Crystal; Symmetry; Method; Remark; Total magnetic moment per atom [Bohr magnetons per atom]
cubic Fe7As; Im-3m; r2SCAN; -; 2.34
monoclinic NaCuMnO4; P21/m; r²SCAN+U; the magnetic order is undecided; 0.14
hexagonal DyI3; P63/mcm; rev-vdW-DF2; 4f moments left out; 0.00
tetragonal K3Mn2P2F; I4/mmm; r2SCAN; -; 0.00
monoclinic Cs2Nb3Tc3S6; Pm; r2SCAN; -; 0.00
cubic LiTiRhSn; F-43m; r2SCAN; -; 0.00
tetragonal ThNi2Sn2; P4/nmm; r2SCAN; -; 0.00
orthorhombic ZrTa2Os3Si3; Ima2; PBE; -; 0.00
monoclinic Li5YS4; P21/m; r2SCAN; -; 0.00
ZrNiPb; F-43m; PBE; -; 0.00
monoclinic LiMg2MnO4; C2/c; PBE; -; 0.00
rhombohedral LuAlN2; R-3m; HSEsol; -; 0.00
trigonal ScIr3Al2; P-3m1; r2SCAN; -; 0.00
NbSi2N4; R3m; r2SCAN; -; 0.00
cubic La4As3; I-43d; r2SCAN; -; 0.00
hexagonal H30Si14C6O25; P-6; r²SCAN+rVV10; -; 0.00
KOH·H2O; Cm; r²SCAN+rVV10; -; 0.00
orthorhombic LaRh2Zn; Cmcm; r2SCAN; -; 0.00
monoclinic Na3Ni3PtO8; C2/m; r²SCAN+U; the magnetic order is undecided; 0.07
triclinic KHgInO3; P-1; r2SCAN; -; 0.00
orthorhombic SrPdTl2; Cmcm; r2SCAN; -; 0.00
CsK2Lu3O6; Cmcm; HSE06; -; 0.00
tetragonal Ni4BeB; P4/nbm; r2SCAN; -; 0.00
hexagonal LiEuP; P63/mmc; r²SCAN+rVV10; -; 2.33